DFT results

[mBJ] zincblende aluminum phosphide: calculated largest energy gap near the Fermi level = 2.419 eV, calculated energy separation between the highest filled and lowest empty states = 2.419 eV [expt.: band gap = 2.45 eV (300 K)]
[SevenNet-l3i5 (machine-learned potential)] tetragonal NaCuSe [P4/nmm, No. 129], (100) facet, 4.0 Å thick: surface energy γ = 0.26 J/m2
[DFT-PBE] monoclinic ZrO2 [P21/c], neutral O vacancy (4-fold site), 24-atom cell, Zr-rich: formation energy E_f = 0.81 eV
[DFT-PBEsol] monoclinic ZrInC2 [P2/m, No. 10]: density of states within about 0.4 eV of the Fermi energy = 0.458 states/eV per atom
[DFT-PBE] trigonal TiSnPtSe6 [P3m1, No. 156], Cl substituting for Se (Cl_Se) (site 1 of 6), sublattice concentration 1/24: density of states within about 0.4 eV of the Fermi energy = 0.306 states/eV per atom
[DFT-PBEsol] CaPd2As2, film, in (100) orientation,, roughly 9 angstroms thick, using the ordered phase's crystallographic axes: E_vac − E_F = 4.19 eV
[B3LYP] triclinic In2Ga2ScAlN6 [P1, No. 1]: calculated band gap = 3.63 eV
[PBE+D3] monoclinic Ga2Al3P3As2 [Cm, No. 8], neutral As antisite on the Ga site (As_Ga) (next to 2 As and 2 P), 30 atoms per supercell: calculated largest energy gap near the Fermi level = 0.692 eV, calculated energy separation between the highest filled and lowest empty states = 0.453 eV